Simulation summary

According to r²SCAN on HSE06 geometries, Se substituting for O in monoclinic hafnium dioxide (P2_1/c, no. 14) (charge +1, spin 1/2, on the O site with 3 Hf at a mean 2.08 Å, about C1 symmetry, nucleus: Se with 2 O at 2.44 to 2.55 Å and 4 Hf at 2.49 to 2.91 Å, part of the defect and with the most spin) (remark: this charge is never the stable one; the isotropic part lacks core polarization; in a test radical the isotropic part was over 25% off the all-electron value) has an isotropic ⁷⁷Se hyperfine coupling a of 54.1 MHz and an axial ⁷⁷Se hyperfine coupling b (A∥ = a + 2b) of 312 MHz.